Compound, System, Theory, Remark, Initial-state O 1s core-level binding energy shift relative to the O average in the defect-free film [eV], Defect-induced initial-state shift in the O 1s binding energy of the same atom [eV]
InGaZnO4 in the amorphous phase, "O atom (bonded to 2 Ga and 1 Zn; 2.96 Å from the defect) at an O vacancy holding one H (charge +1; as H on metal; the missing O was bonded to 1 In, 1 Ga and 2 Zn; nearest metals Ga at 1.9 Å, In at 2.3 Å, Zn at 2.6 Å, Zn at 3.1 Å and In at 3.6 Å)", DFT-r2SCAN, "not checked against measurements; a learned potential made the glass; includes a lasting rearrangement of the glass; without the cell's charged background, about 0.2 eV higher per unit of positive charge; with the core hole its sign may differ", -0.05, -0.25
amorphous InGaO_x (In/Ga = 2/1), "O atom (bonded to 3 In and 1 Ga; 2.57 Å from the defect) at interstitial H (charge -1; as H on metal; nearest metals In at 1.9 Å, In at 1.9 Å, Ga at 2.5 Å, Ga at 2.6 Å and In at 3.2 Å)", DFT-r2SCAN, "not checked against measurements; a learned potential made the glass; usually not the lowest form at this charge; includes a lasting rearrangement of the glass; without the cell's charged background, about 0.2 eV higher per unit of positive charge; with the core hole its sign may differ", -0.04, -0.32
amorphous indium gallium zinc oxide with an atomic ratio of In:Ga:Zn = 1:3:6, "O atom (bonded to 1 In, 1 Ga and 1 Zn; 3.66 Å from the defect) at interstitial H (charge +1; as a hydroxyl; nearest metals Ga at 2.4 Å, In at 2.6 Å, In at 2.6 Å, Zn at 2.7 Å and Zn at 2.9 Å)", DFT-r2SCAN, "not checked against measurements; a learned potential made the glass; without the cell's charged background, about 0.2 eV higher per unit of positive charge; with the core hole its sign may differ", 0.00, 0.25
amorphous indium gallium zinc oxide with an atomic ratio of In:Ga:Zn = 1:4:1, "O atom (bonded to 3 Ga; 2.68 Å from the defect) at an O vacancy holding two H (charge 0; as two H on metals; the missing O was bonded to 3 Ga; nearest metals Ga at 1.8 Å, Ga at 2.0 Å, Ga at 2.4 Å, Ga at 2.8 Å and Zn at 3.2 Å)", DFT-r2SCAN, not checked against measurements; a learned potential made the glass; with the core hole its sign may differ, -0.06, -0.21
amorphous indium gallium zinc oxide with an atomic ratio of In:Ga:Zn = 3:1:2, "O atom (neighbours Zn at 1.86 Å (which has 4 O), Zn at 1.90 Å (4 O), In at 2.07 Å (5 O); 3.94 Å from the defect) at an O vacancy holding two H (charge 0; as two H on metals; the missing O was bonded to 1 In, 1 Ga and 2 Zn; nearest metals Zn at 1.9 Å, Ga at 1.9 Å, Zn at 2.2 Å, In at 2.8 Å and Ga at 3.4 Å)", DFT-r2SCAN, not checked against measurements; a learned potential made the glass; with the core hole its sign may differ, -0.70, -0.97
amorphous In-Ga-Zn oxide (In:Ga:Zn = 1:2:1), "O atom (bonded to 1 In and 2 Ga; 2.95 Å from the defect) at an O vacancy holding one H (charge -1; as H on metal; the missing O was bonded to 3 In and 1 Ga; nearest metals Ga at 2.3 Å, In at 2.3 Å, In at 2.4 Å, In at 2.5 Å and Zn at 3.1 Å)", DFT-r2SCAN, "not checked against measurements; a learned potential made the glass; it may ionize in a larger cell; metals trap two of the electrons, and in HSE06 such forms are almost never as stable as charge +1; includes a lasting rearrangement of the glass; without the cell's charged background, about 0.2 eV higher per unit of positive charge; with the core hole its sign may differ", 0.20, -0.18
amorphous indium gallium zinc oxide with an atomic ratio of In:Ga:Zn = 1:3:2, "O atom (neighbours Ga at 1.86 Å (which has 5 O), Zn at 2.00 Å (5 O), In at 2.20 Å (6 O), Zn at 2.40 Å (4 O); 2.91 Å from the defect) at interstitial H (charge -1; as H on metal; nearest metals Zn at 1.6 Å, Ga at 2.2 Å, Zn at 2.7 Å, Ga at 2.9 Å and In at 3.0 Å)", DFT-r2SCAN, "not checked against measurements; a learned potential made the glass; usually not the lowest form at this charge; without the cell's charged background, about 0.2 eV higher per unit of positive charge; with the core hole its sign may differ", 0.08, -0.61
amorphous indium gallium zinc oxide with an atomic ratio of In:Ga:Zn = 4:1:1, "O atom (bonded to 4 In; 3.27 Å from the defect) at interstitial H (charge -1; as H on metal; nearest metals In at 1.8 Å, In at 2.1 Å, Zn at 2.2 Å, Zn at 2.8 Å and Ga at 3.0 Å)", DFT-r2SCAN, "not checked against measurements; a learned potential made the glass; the structure isn't a minimum in HSE06; usually not the lowest form at this charge; without the cell's charged background, about 0.2 eV higher per unit of positive charge; with the core hole its sign may differ", 0.30, -0.09